First-principles data

m-HfO2(001) on a-SiO2, O vacancy (charge +1; spin moment 1 μB; 0.8 Å into the monoclinic HfO2 from the interface; nearest its centre are Hf at 1.9 Å, Hf at 2.2 Å and O at 2.4 Å) in a stack; PBEsol on HSE06 geometries (remark: atoms' shifts narrowly missed their lab check; one small model of the interface); Hf 4f ΔBE due to the defect (initial state, single atom, r = 1.9 Å from the defect centre) 0.98 eV; Hf 4f ΔBE due to the defect (initial state, single atom, r = 2.2 Å from the defect centre) 0.64 eV; O 1s ΔBE due to the defect (initial state, single atom, r = 2.4 Å from the defect centre) 0.47 eV; O 1s ΔBE due to the defect (initial state, single atom, r = 2.7 Å from the defect centre) 0.52 eV; defect-induced initial-state O 1s binding-energy shift averaged over 3 atoms 2.9 Å from the defect center (lower-valued of 2 site types at that distance) 0.34 eV; initial-state O 1s core-level shift (CLS) in binding energy due to the defect for a single atom at 2.9 Å from its centre (higher in value of 2 inequivalent sites there) 0.48 eV